{"formula": "amorphous InGaZnO4 (cooled at 3 K/ps)", "case": "O atom (bonded to 1 In and 2 Ga at 1.83 to 2.16 Å) (the higher in coupling of 2 such), defect-free, quenched sample 1", "xc": "LAK on r²SCAN geometries", "remark": "such values missed their lab check; a learned potential made the glass", "C_Q(¹⁷O) [MHz]": 4.01}
{"formula": "a-Al2O3 with a surface OH coverage of 7.2 per nm²", "case": "reaction BuCCH → C6H9* + H* (by C-H scission; BuCCH = 1-hexyne), 1.11 nm² cell, gas at 10 Pa", "xc": "transition-state theory on rev-vdW-DF2//r²SCAN+rVV10", "remark": "this method missed its lab check on sticking probabilities; a lower path may exist; includes a surface proton's move; one patch of a glass that a learned potential made; the product can fall back, so it assumes a further step that takes 1 s; the slab has a lower form; with estimated vibrations", "base-10 logarithm of the per-site net rate in s⁻¹ at 150 °C, assuming no competing reactions": -14.8, "base-10 logarithm of the per-site net rate in s⁻¹ at 250 °C, assuming no competing reactions": -14.9, "base-10 logarithm of the per-site net rate in s⁻¹ at 350 °C, assuming no competing reactions": -14.9, "base-10 logarithm of the per-site net rate in s⁻¹ at 450 °C, assuming no competing reactions": -15.0}
{"formula": "indium zinc oxide (amorphous, 1 In per 3 Zn)", "case": "Zn atom (bonded to 5 O at 1.96 to 2.34 Å), defect-free, quenched sample 4", "xc": "LAK on r²SCAN geometries", "remark": "such values missed their lab check; a learned potential made the glass", "⁶⁷Zn quadrupolar coupling constant C_Q [MHz]": -14.4}
{"formula": "tetranickel nitride", "sg": "Pm-3m, no. 221", "xc": "rev-vdW-DF2", "nearest-neighbour Ni-Ni distance [Å]": 2.623, "shortest N-Ni interatomic distance [Å]": 1.855}
{"formula": "BiNb3", "sg": "Pm-3n, no. 223", "case": "r2SCAN structure", "xc": "r²SCAN + Boltzmann transport with a constant mean free path", "remark": "this method missed its lab check; the mean Hall coefficient's sign depends on the scattering that is assumed; the bands' parts of the mean Hall coefficient nearly cancel, so unequal scattering could change even its sign", "low-field Hall coefficient R0 at T = 295 K [×10⁻¹⁰ m³/C]": 5.81}
{"formula": "zinc-blende AlP", "sg": "F-43m", "case": "In on Al's site, neutral", "xc": "PBEsol", "In–P distance to the 4 nearest P neighbors [Å]": 2.51, "In–P stretching force constant for the 4 nearest P neighbors [eV/Å²]": 6.4}
{"formula": "loss of one H atom from adsorbed SiH3 to the surface, forming SiH2* and H*, on Si-terminated MoSi2(112) in the tetragonal phase", "xc": "optB88-vdW//rev-vdW-DF2", "remark": "the same calculation in rev-vdW-DF2 missed its lab check; the saddle has no imaginary mode on a rigid slab", "activation energy (Ea) relative to the adsorbed reactant state [eV]": 0.40}
{"formula": "OH-terminated amorphous SiO2 (4.1 OH nm⁻²)", "case": "band of the torsion of OH bonded to Si (one mode per cell) at the reacting site after the step O-H* + SiH3(NiPr2) → O-SiH3* + HNiPr2, 1.5 nm² cell", "xc": "PBEsol", "remark": "not checked against measurements; one small patch, and a learned potential made the glass; the product may have lower forms; less sure, as it couples to atoms that were held", "IR intensity per cell with the field normal to the surface [km/mol]": 4.0}
{"formula": "CuHf2Ge4", "sg": "Cmcm, no. 63", "case": "r2SCAN structure, axes c < a < b", "xc": "r²SCAN + spin-orbit coupling", "areal ballistic conductance for transport normal to the (001) plane [×10¹⁵ S/m²]": 0.354, "areal ballistic conductance for transport normal to the (100) plane [×10¹⁵ S/m²]": 0.389, "areal ballistic conductance for transport normal to the (010) plane [×10¹⁵ S/m²]": 0.177, "areal ballistic conductance for transport normal to the (110) plane [×10¹⁵ S/m²]": 0.387, "areal ballistic conductance for transport normal to the (101) plane [×10¹⁵ S/m²]": 0.342, "areal ballistic conductance for transport normal to the (011) plane [×10¹⁵ S/m²]": 0.354}
{"formula": "Ti on Ga's site with added H near the interface of amorphous HfO2 on amorphous InGa3Zn2O8", "case": "3.0 Å into the amorphous InGa3Zn2O8 from interface 1", "xc": "r²SCAN", "remark": "one site in one model; includes a wider rearrangement of the stack; not checked against measurements", "hydrogen binding energy with respect to interstitial H 4.9 Å into amorphous InGa3Zn2O8 (positive = bound), Fermi level at the valence-band maximum of amorphous InGa3Zn2O8 [eV]": 0.05, "H binding energy relative to interstitial H 4.9 Å into a-InGa3Zn2O8, positive if bound, EF at midgap of a-InGa3Zn2O8 [eV]": 0.05, "energy to release H to an interstitial site 4.9 Å into amorphous InGa3Zn2O8, Fermi level at the CBM of amorphous InGa3Zn2O8 [eV]": 0.05}
{"formula": "CaF2(111)", "case": "reaction Ca* + 2 F* + 2 SiCl4(g) → Ca vacancy + CaCl2(g) + 2 SiFCl3(g) at a top Ca atom (originally bonded to 7 F), 1.52 nm² cell", "xc": "RPBE//r²SCAN+rVV10", "remark": "r2SCAN+rVV10 missed its lab check on which materials etch", "overall reaction energy per atom removed [eV]": 3.49}
{"formula": "dissociation of adsorbed B2 into 2 B adatoms on the Al-terminated Al3Ta(110) surface", "xc": "RPBE//rev-vdW-DF2", "remark": "not checked against measurements", "reaction energy for separately adsorbed reactants and products [eV]": 1.69}
{"formula": "reactant complex of the gas-phase abstraction Al(N(CH3)2)3 + OH → Al(CH3NCH2)(N(CH3)2)2 + H2O", "case": "doublet", "xc": "ωB97M-V//ωB97X-D3(BJ)", "remark": "not checked against measurements", "enthalpy minus the summed enthalpies of the isolated reactants, all at 298 K [kJ/mol]": -277.6}
{"formula": "aluminium", "sg": "Fm-3m, no. 225", "case": "decohesion at a (111) layer of rhenium atoms substituting for aluminum, 3.63 Re per nm² or 1 per 4 primitive cells of the plane, neutral cell, cut between atomic planes 2.30 Å apart, with Re on the relaxed surface after cleaving", "xc": "r²SCAN", "Bader charge on Re [e]": -3.10, "shortest Re-Al interatomic distance [Å]": 2.584, "height of rhenium relative to the outermost substrate atom [Å]": -0.28}
{"formula": "Si(111), with one H on each top Si atom", "case": "band of the Hf-N stretch of N bonded to two C and Hf (mixed with the rock of CH3 bonded to C; skeletal bend at N bonded to two C and Hf; 2 modes per cell) at the reacting site after the step Si-H* + Hf(NEtMe)4 → Si-Hf(NEtMe)3* + HNEtMe, 1.2 nm² cell", "xc": "PBEsol", "remark": "the product may have lower forms", "intensity-weighted mean harmonic frequency [cm^-1]": 568}
{"formula": "Si3Ge (space group P-4m2) in which As replaces 0.694% of the Si atoms (2.5×10²⁰ cm⁻³)", "case": "ordered alloy, periodic array of neutral dopants, site beside 2 Si and 2 Ge, at the undoped r2SCAN lattice, site symmetry mm2, no spin-orbit coupling", "xc": "TASK on r²SCAN geometries", "remark": "not checked against measurements; another form is close in energy, and other methods may prefer it; the sampled k-points may miss some valleys", "Fermi level position with respect to the conduction band edge (EF − Ec) [eV]": 0.297}